Simulation summary

[DFT-r2SCAN] HgZnBe2Se4 [I-4]: formation energy = -0.72 eV per atom
[AM05] Ni6Pt2PdMn3 [C2/m] (remark: doubtful: it includes the strain energy of another functional's geometry): formation energy = -0.15 eV per atom
[DFT (LDA)] AlGaHgSc [Pmmm]: formation energy = -0.50 eV per atom
[rVV10] CuScBaTe3 [P2_1/m] (remark: doubtful: it includes the strain energy of another functional's geometry): formation energy = -1.10 eV per atom
[DFT-PBEsol] Cu2GaBTe4 [I-4]: formation energy = -0.03 eV per atom
[DFT-PBEsol] LiBiTi2O6 [P4mm]: formation energy = -2.54 eV per atom
[r2SCAN+SOC] Zn2TiZrSi4 [P4mm]: formation energy = -0.39 eV per atom
[DFT (LDA)] Al4Lu3Y [Im-3m]: formation energy = -0.41 eV per atom
[DFT-HSE06] SnGeSi8C2 [Cm]: formation energy = 0.43 eV per atom
[DFT (LDA)] AlCa2GeP [P2_1/m] (remark: doubtful: it includes the strain energy of another functional's geometry): formation energy = -0.84 eV per atom
[optB86b-vdW] MgIn2 [C2/m] (remark: doubtful: it includes the strain energy of another functional's geometry): formation energy = -0.05 eV per atom
[DFT (LDA)] Ba3PCl3 [Pm-3m]: formation energy = -2.15 eV per atom
[r2SCAN+SOC] TiV2Si2C5 [P3m1]: formation energy = -0.16 eV per atom
[WC] Sr2RuZnO6 [C2/m]: formation energy = -2.06 eV per atom
[SevenNet-l3i5 (machine-learned potential)] Ta4GeSi7 [Pmm2]: formation energy = -0.35 eV per atom
[DFT-HSE06] LaZr2Ni [P4/mmm]: formation energy = 0.03 eV per atom
[DFT-HSE06] Rh3Nb2Mg [P4/mmm] (remark: doubtful: it includes the strain energy of another functional's geometry): formation energy = -0.58 eV per atom
[DFT (LDA)] Al6NbMo [Cmmm]: formation energy = -0.36 eV per atom
[LAK] ZnAu2SiTe4 [I-42m] (remark: doubtful: it includes the strain energy of another functional's geometry): formation energy = -0.16 eV per atom
[LAK] Zn2PtPdIr2Ca4 [Cm] (remark: doubtful: it includes the strain energy of another functional's geometry): formation energy = -0.67 eV per atom
[DFT (LDA)] Zn3STe2 [Imm2] (remark: doubtful: it includes the strain energy of another functional's geometry): formation energy = -0.52 eV per atom
[DFT-PBEsol] Al6N5As [P31m]: formation energy = -1.15 eV per atom
[AM05] Zr2WHfC4 [Pmmm] (remark: doubtful: it includes the strain energy of another functional's geometry): formation energy = -0.70 eV per atom
[MS1] ZrAgPdAl [F-43m] (remark: doubtful: it includes the strain energy of another functional's geometry): formation energy = -0.61 eV per atom
[r2SCAN+rVV10] Pt2Mo2Se7Te [P3m1] (remark: doubtful: a missing or small moment may come from starting with too little spin, or none): formation energy = -0.37 eV per atom
[PET-OMat-S (machine-learned potential)] Sr2ZnSbBi [Cmc21]: formation energy = -0.74 eV per atom
[r2SCAN+rVV10] gallium vanadate [C2/m]: formation energy = -2.35 eV per atom
[TM] alpha-zirconium monosilicide [Pnma] (remark: doubtful: it includes the strain energy of another functional's geometry): formation energy = -1.10 eV per atom [observed: formation enthalpy = -35.3 kcal/mol (B27, 298 K)]
[DFT-r2SCAN] ZnAgAu2 [P4/mmm]: formation energy = -0.16 eV per atom
[DFT (LDA)] BeMgCsBr5 [P1] (remark: doubtful: it includes the strain energy of another functional's geometry): formation energy = -1.64 eV per atom
[rev-vdW-DF2] InAgCa2 [Fm-3m]: formation energy = -0.41 eV per atom
[BEEF-vdW] AlIrHfBa [F-43m]: formation energy = 0.09 eV per atom